Si(001)/SiO₂ interface, Si dangling bond (backed by three Si, a model of the Pb1 centre) with added S near the interface, 0.7 Å into the Si from interface 2
functional: DFT-HSE06
remark: one site in one model
spin-only total magnetic moment of the supercell, charge state -1: 0.00 μ_B
shortest bond length of the S atom, to Si, charge state -1: 2.047 Å
q_IAO(S), charge state -1: -0.66 e

a vacancy of S in free-standing monolayer WSSe (Janus 2H)
functional: DFT-HSE06
remark: such sites, shapes and spins missed their lab check
net spin magnetic moment (q = +1): 1 μ_B
net spin magnetic moment (q = 0): 0.0 μ_B
net spin magnetic moment (q = -1): 1 μ_B

O-vacancy defect near the interface of an amorphous Al₂O₃ film on amorphous In₃GaZn₂O₈, 2.6 Å into the amorphous In3GaZn2O8 from interface 1, at a site bonded to 3 In + 1 Zn
functional: DFT-HSE06
remark: one site in one model; the defect moves or rebonds away from this site
spin-only total magnetic moment of the supercell, charge state +2: 0.00 μ_B
shortest Zn–In separation across the vacancy, charge state +2: 3.46 Å

O vacancy with added N near the amorphous HfO₂/amorphous In₂O₃ interface, 1.0 Å into the amorphous HfO2 from interface 1
functional: DFT-HSE06
remark: one site in one model
spin-only total magnetic moment of the supercell, charge state 0: 1 μ_B
shortest bond length of the N atom, to In, charge state 0: 2.207 Å
q_IAO(N), charge state 0: -0.73 e
highest Hirshfeld atomic spin density, on N, q = 0: 0.68 μ_B

O vacancy near the amorphous Al₂O₃/β-Ga₂O₃(2̄01) interface, 1.0 Å into the amorphous Al2O3 from interface 2, at a site bonded to 3 Al
functional: DFT-HSE06
remark: one site in one model
spin-only total magnetic moment of the supercell, charge state +2: 0.00 μ_B
d(Al–Al), shortest across the vacancy in the +2 charge state: 3.38 Å

Si dangling bond (backed by two N and one O) with Sb in place of the Si near the interface of SiO2 on Si3N4, 0.7 Å into the amorphous Si3N4 from interface 2
functional: DFT-HSE06
remark: one site in one model
spin-only total magnetic moment of the supercell, charge state 0: 0.00 μ_B
shortest bond length of the Sb atom, to O, charge state 0: 1.98 Å
q_IAO(Sb), charge state 0: 1.38 e

Zn on B's site beside a vacancy of N in free-standing monolayer h-BN
functional: DFT-HSE06
remark: such sites, shapes and spins missed their lab check
net spin magnetic moment (q = +1): 1 μ_B
d_NN(Zn–N), q = +1: 1.86 Å
Zn Bader charge, charge state +1: 0.78 e
net spin magnetic moment (q = 0): 0.0 μ_B
d_NN(Zn–N), q = 0: 1.84 Å
Zn Bader charge, charge state 0: 0.76 e

H interstitial near the amorphous HfO₂/monolayer WSe₂ interface, 0.4 Å into the monolayer WSe2 from interface 1, bonded to 1 O at charge +1, bonded to 1 Hf at charge -1
functional: HSE06+D3(BJ)
remark: one site in one model
spin-only total magnetic moment of the supercell, charge state 0: 1 μ_B
shortest bond length of the H atom, to Se, charge state 0: 1.558 Å
q_IAO(H), charge state 0: -0.02 e
highest Hirshfeld atomic spin density, on W, q = 0: 0.57 μ_B

an O vacancy with added 2 H near the interface of amorphous Al2O3 on amorphous InGaZn4O7, 0.7 Å into the amorphous Al2O3 from interface 1
functional: DFT-HSE06
remark: one site in one model
spin-only total magnetic moment of the supercell, charge state +2: 0.00 μ_B

aluminum substituting for zinc together with added hydrogen near the amorphous HfO₂/amorphous InGaZn₄O₇ interface, 2.3 Å into the amorphous InGaZn4O7 from interface 1
functional: DFT-HSE06
remark: one site in one model
spin-only total magnetic moment of the supercell, charge state +2: 0.00 μ_B

P substitutional at the Se site of freestanding single-layer 2H-MoSe₂
functional: DFT-HSE06
remark: such sites, shapes and spins missed their lab check
net spin magnetic moment (q = -1): 0.0 μ_B
d_NN(P–Mo), q = -1: 2.43 Å
P Bader charge, charge state -1: -0.52 e

C dangling bond (backed by three Si) with added OH near the interface of SiO2 on the polar faces of 4H-SiC, 1.0 Å into the 4H-SiC from interface 2, the C face, (000-1), of 4H-SiC against SiO2
functional: DFT-HSE06
remark: one site in one model
spin-only total magnetic moment of the supercell, charge state 0: 0.00 μ_B

O vacancy with added N near the amorphous HfO₂/amorphous InGa₃Zn₂O₈ interface, 0.1 Å into the amorphous HfO2 from interface 2
functional: DFT-HSE06
remark: one site in one model
spin-only total magnetic moment of the supercell, charge state -1: 0.00 μ_B
shortest bond length of the N atom, to Zn, charge state -1: 1.929 Å
q_IAO(N), charge state -1: -1.13 e

W substitutional at the Pt site of freestanding single-layer 1T-PtSe₂
functional: DFT-HSE06
remark: such sites, shapes and spins missed their lab check
net spin magnetic moment (q = +1): 1 μ_B
d_NN(W–Se), q = +1: 2.41 Å
W Bader charge, charge state +1: 1.47 e
net spin magnetic moment (q = 0): 2 μ_B
d_NN(W–Se), q = 0: 2.49 Å
W Bader charge, charge state 0: 1.43 e

Bi adatom defect in free-standing monolayer WSe₂ (2H phase)
functional: DFT-HSE06
remark: such sites, shapes and spins missed their lab check
net spin magnetic moment (q = +1): 2 μ_B
d_NN(Bi–Se), q = +1: 2.71 Å
elevation of the bismuth atom above the sheet's outer plane of atoms with charge +1: 2.63 Å
Bi Bader charge, charge state +1: 0.57 e
net spin magnetic moment (q = 0): 3 μ_B
net spin magnetic moment (q = -1): 2 μ_B

Ag on Pd's site beside a vacancy of Se in free-standing monolayer PdSe2 (pentagonal)
functional: DFT-HSE06
remark: such sites, shapes and spins missed their lab check
net spin magnetic moment (q = +1): 0.0 μ_B
d_NN(Ag–Se), q = +1: 2.47 Å
Ag Bader charge, charge state +1: 0.39 e
net spin magnetic moment (q = 0): 1 μ_B
d_NN(Ag–Se), q = 0: 2.51 Å
Ag Bader charge, charge state 0: 0.38 e

interstitial Mo atom in Si-rich hydrogenated amorphous silicon nitride (a-SiN:H) containing 13 at.% H, charge +1, mean over cells
functional: DFT-r2SCAN
remark: the glass is a bond-switching model; an electronic state is unsure
total magnetic moment at the transition state of migration: 3 μ_B
d_min(Mo–X), X = any atom, migration saddle point: 2.04 Å
elastic strain energy of the glass network at the migration transition state: 1.05 eV

O vacancy with 2 of its neighboring O swapped for 2 N, near the a-Al₂O₃/a-InGaZnO₄ interface, 2.4 Å into the amorphous InGaZnO4 from interface 1
functional: DFT-HSE06
remark: one site in one model; the defect moves or rebonds away from this site
spin-only total magnetic moment of the supercell, charge state +2: 0.00 μ_B

In-site P near the Al₂O₃/InP(001) interface with indium-terminated InP, 0.9 Å into the InP from interface 1, the upper cation-terminated (001) face of InP against Al2O3, at a site bonded to 3 O + 2 P
functional: DFT-HSE06
remark: one site in one model
spin-only total magnetic moment of the supercell, charge state 0: 0.00 μ_B
shortest bond length of the P atom, to O, charge state 0: 1.571 Å
q_IAO(P), charge state 0: 0.77 e

O vacancy with 2 of its neighboring O swapped for 2 N, near the a-HfO₂/a-In₃GaZn₂O₈ interface, 0.5 Å into the amorphous In3GaZn2O8 from interface 1
functional: DFT-HSE06
remark: one site in one model
spin-only total magnetic moment of the supercell, charge state 0: 0.00 μ_B

O vacancy near the SiO₂/polar-GaN interfaces, 1.4 Å into the amorphous SiO2 from interface 2, the N face, (000-1), of GaN against SiO2, at a site bonded to 2 Si
functional: DFT-HSE06
remark: one site in one model
spin-only total magnetic moment of the supercell, charge state +1: 1 μ_B
d(Si–Si), shortest across the vacancy in the +1 charge state: 3.59 Å
highest Hirshfeld atomic spin density, on Si, q = +1: 0.47 μ_B

dangling bond on a silicon atom with two Si and one O nearest neighbors, in the vicinity of the interface of the Si(001)/SiO₂/Hf₀.₅Zr₀.₅O₂ stack, 0.6 Å into the Si from interface 1, the upper (001) face of Si against SiO2
functional: DFT-HSE06
remark: one site in one model
spin-only total magnetic moment of the supercell, charge state 0: 1 μ_B
shortest bond length of the Si atom, to O, charge state 0: 1.659 Å
q_IAO(Si), charge state 0: 0.52 e
highest Hirshfeld atomic spin density, on Si, q = 0: 0.55 μ_B

oxygen adatom on a single layer of MoSi₂N₄ in vacuum, with no substrate
functional: DFT-HSE06
remark: such sites, shapes and spins missed their lab check
net spin magnetic moment (q = +1): 1 μ_B
d_NN(O–Si), q = +1: 1.64 Å
elevation of the oxygen atom above the sheet's outer plane of atoms with charge +1: 2.15 Å
O Bader charge, charge state +1: -0.89 e
d_NN(O–Si), q = 0: 1.52 Å
elevation of the oxygen atom above the sheet's outer plane of atoms with charge 0: 2.30 Å

V_W–Vac_S defect complex in free-standing monolayer 2H-WS₂
functional: DFT-HSE06
remark: such sites, shapes and spins missed their lab check
net spin magnetic moment (q = +1): 2 μ_B
d_NN(V–S), q = +1: 2.29 Å
V Bader charge, charge state +1: 1.38 e
net spin magnetic moment (q = 0): 1 μ_B
d_NN(V–S), q = 0: 2.29 Å
V Bader charge, charge state 0: 1.39 e

Si dangling bond back-bonded to two Si and one O near the HfO₂/Si(001) interface, 0.6 Å into the Si from interface 2, the lower (001) face of Si against HfO2
functional: DFT-HSE06
remark: one site in one model
spin-only total magnetic moment of the supercell, charge state -1: 0.00 μ_B
shortest bond length of the Si atom, to O, charge state -1: 1.703 Å
q_IAO(Si), charge state -1: 0.20 e

Se-vacancy defect in suspended monolayer GeSe with the puckered, black-phosphorus-like structure
functional: DFT-HSE06
remark: such sites, shapes and spins missed their lab check
net spin magnetic moment (q = +2): 0.0 μ_B
net spin magnetic moment (q = +1): 1 μ_B
net spin magnetic moment (q = 0): 0.0 μ_B
net spin magnetic moment (q = -1): 1 μ_B
net spin magnetic moment (q = -2): 0.0 μ_B

near-interface O vacancy in Al₂O₃/GaN(0001), 2.9 Å into the amorphous Al2O3 from interface 2, the N face, (000-1), of GaN against Al2O3, at a site bonded to 3 Al
functional: DFT-HSE06
remark: one site in one model
spin-only total magnetic moment of the supercell, charge state 0: 0.00 μ_B
d(Al–Al), shortest across the vacancy in the 0 charge state: 2.54 Å

O vacancy with added H near the amorphous Al₂O₃/amorphous InGa₃Zn₂O₈ interface, 0.7 Å into the amorphous Al2O3 from interface 1
functional: DFT-HSE06
remark: one site in one model; the passivant doesn't stay bonded at the defect
spin-only total magnetic moment of the supercell, charge state +3: 0.00 μ_B
shortest bond length of the H atom, to O, charge state +3: 1.001 Å
q_IAO(H), charge state +3: 0.39 e

an O vacancy with added N near the interface of amorphous SiO2 on amorphous InGaZnO4 (model 2), 0.5 Å into the amorphous SiO2 from interface 2
functional: DFT-HSE06
remark: one site in one model
spin-only total magnetic moment of the supercell, charge state -1: 0.00 μ_B
shortest bond length of the N atom, to Si, charge state -1: 1.683 Å
q_IAO(N), charge state -1: -1.56 e

Si DB with N_2O backbonding near the Si₂N₂O/Si(001) interface, 3.5 Å into the amorphous Si2N2O from interface 1
functional: DFT-HSE06
remark: one site in one model
spin-only total magnetic moment of the supercell, charge state +1: 0.00 μ_B
shortest bond length of the Si atom, to O, charge state +1: 1.58 Å
q_IAO(Si), charge state +1: 1.63 e

Ge vacancy close to the interface of a Si₀.₅Ge₀.₅ epilayer pseudomorphically strained to Si(001), 0.7 Å into the Si0.5Ge0.5 from interface 1, at a site bonded to 1 Ge + 3 Si
functional: DFT-HSE06
remark: one site in one model
spin-only total magnetic moment of the supercell, charge state -1: 1 μ_B
d(Si–Si), shortest across the vacancy in the -1 charge state: 3.25 Å
highest Hirshfeld atomic spin density, on Si, q = -1: 0.23 μ_B

near-interface C dangling bond backed by three Si, Al₂O₃ on 4H-SiC(0001), 1.1 Å into the 4H-SiC from interface 2, the C face, (000-1), of 4H-SiC against Al2O3
functional: DFT-HSE06
remark: one site in one model
spin-only total magnetic moment of the supercell, charge state -1: 0.00 μ_B
shortest bond length of the C atom, to Si, charge state -1: 1.824 Å
q_IAO(C), charge state -1: -1.11 e